Computed values

| Compound | Symmetry | Functional | Calculated band gap [eV] |
|---|---|---|---|
| Ga₄SnBi₂Te | I4̄2m, no. 121 | HSE06 hybrid DFT | 0.0 |
| CuIn₃Sb₂Te₂ | Cm, no. 8 | HSE06 hybrid DFT | 0.5 |
| ZnIn16Ge7Te32 | I-4 | HSEsol | 1.0 |
| YTa7O19 | P-6c2 | HSE06 hybrid DFT | 4.8 |
| Sr2MnSi2O7 | P-421m | HSE06 hybrid DFT | 4.3 |
| TiFePt₂ | P4/mmm, no. 123 | r2SCAN meta-GGA | 0.0 |
| AgMg2InS4 | Pmn21 | HSE06 hybrid DFT | 2.9 |
| SrNiZr7O16 | P1 | r2SCAN0 | 5.7 |